DFT results

- Ba2AgCu(010) surface (P2_1/m, #11), thickness t = 9.3 Å: r2SCAN+rVV10 work function 2.55 eV
- ZrAu(110) surface (P4/mmm, #123), thickness t = 10.7 Å: DFT (LDA) work function 3.77 eV
- CaCoNiSi2(100) surface (I-4m2, #119), thickness t = 3.9 Å: rMS-RPBEl work function 3.74 eV
- SrAu5Zn, (100)-oriented slab, thickness of about 11 Å, with substitution of the outermost Au by Pd: DFT-r2SCAN work function 4.10 eV
- MoPt2 (Immm), (100) surface, 5.5 Å film: rev-vdW-DF2 work function 5.31 eV
- SnSiTe3 (P-31m), sheet, 1 layer: N12 work function 4.57 eV
- MnFe3Co(010) surface (Imm2, #44), thickness t = 5.2 Å: HSEsol work function 4.61 eV
- LaNb2O6(110) surface (C2/m, #12), thickness t = 3.7 Å: DFT-HSE06 work function 3.38 eV
- Ca2PtP, (010) film, about 9 Å thick (on the ordered crystal's own axes), with Ba for the outermost Ca: HISS work function 2.48 eV
- Ca2Zn3(100) surface (Immm, #71), thickness t = 8.8 Å: BEEF-vdW work function 3.29 eV
- ScZrRu2(110) surface (Fm-3m, #225), thickness t = 6.8 Å: DFT-PBEsol work function 4.38 eV
- La3RhAl3Ge2(10-10) surface (P-62m, #189), thickness t = 18.7 Å: DFT-PBEsol work function 2.74 eV